| compound | space group | case | theory | remark | result |
|---|---|---|---|---|---|
| As2Li2O10SnTi | #11 | - | r2SCAN+rVV10 | - | net spin moment 0.00 μB per atom |
| monoclinic AlNbO4 | #12 | He in an interstitial position | r2SCAN | - | E_bind (single He interstitial) -0.19 eV; lattice volume expansion due to a single helium interstitial 0.7 Å3; change in the cell's net magnetic moment due to a single helium interstitial 0.00 μB |
| CaY2O4 | Fd-3m | - | r2SCAN+U, scaled to measurement | - | Mn²⁺ luminescence energy from r2SCAN+U 2.72 eV |
| YBi2ScO8 | C2/c | - | r2SCAN | - | incompressibility 135 GPa |
| B2GaO6Sc | #148 | - | r2SCAN | - | volume 9.3 Å³/atom |
| Hf7N10Y2 | #12 | (102) face | r2SCAN | - | surface energy σ 1.26 J/m2 |
| Ca3Al3Ge2TaO14 | P321 | - | r2SCAN | - | E_ST(h⁺) 1.08 eV; hole polaron level depth (ε_pol − E_VBM) 2.63 eV |
| Al14Ga8Li7Mg3N31Sr8 | #1 | - | r2SCAN | - | calculated density 4.26 g cm⁻³; atomisation energy per atom 4.65 eV per atom |
| InGa3Se5 | C2 | (101) surface | r2SCAN+rVV10 | may be polar | surface energy σ 0.53 J/m2 |
| NSbSi | #29 | - | r2SCAN | - | elastic shear modulus 22 GPa; Young's modulus 53 GPa |
| O16Pb15Tc | #107 | - | r2SCAN | the magnetic order is undecided | max. atomic moment 1.77 μB; spontaneous magnetization 0.05 T; E(lowest non-FM order) − E(FM) 0.0 meV per magnetic atom |
| BiFeRu2 | #225 | - | r2SCAN | - | elastic shear modulus 64 GPa; Young's modulus 172 GPa |
| HSZr | #129 | - | r2SCAN | - | calculated density 4.78 g cm⁻³; atomisation energy per atom 4.83 eV per atom; density of states at the Fermi level 0.627 per eV per atom |
| CoMg3O4 | #221 | neutral O monovacancy, oxygen-rich environment | r2SCAN+U+rVV10 | - | E_form 6.38 eV |
| IInSn2Te2 | #63 | - | r2SCAN+rVV10 | - | ΔH_f -0.33 eV per atom |
| Si2VZr2 | #127 | - | r2SCAN | - | max. atomic moment 1.38 μB; spontaneous magnetization 0.00 T; unsigned degree of spin polarisation at E_F 0.00 %; E(lowest non-FM order) − E(FM) -68 meV per magnetic atom |
| Mn3NiGe3 | Pnma | (101) surface, slab: large | RPBE | - | ΔE_H (RPBE) -0.55 eV; ΔE_S (RPBE) -1.64 eV; difference in energy of adsorption (H minus S) at the GGA-RPBE level 1.10 eV |
| AuO2Sc | #166 | - | G₀W₀@r2SCAN (with r2SCAN's spin-orbit coupling added) | - | computed G0W0+SOC direct band gap 3.19 eV; computed minimum direct gap minus fundamental gap from G0W0 with spin-orbit coupling 0.00 eV |
| Al2As4CdGe | #111 | - | r2SCAN | - | incompressibility 68 GPa |
| Cu2PbS4Si | #121 | - | HSE06 | - | ΔH_f -0.56 eV per atom |
| Al4RhSr | #125 | - | r2SCAN | - | net spin moment 0.00 μB per atom |
| MnN32NbSr24W6 | #8 | NSP calculation | r2SCANh | - | volume 19.2 Å³/atom |
| BC3Mo3W | #187 | - | r2SCAN | - | incompressibility 346 GPa |
| Ca7Cl4Cu6NaO12 | #38 | - | r2SCAN+rVV10 | - | ΔH_f -2.10 eV per atom |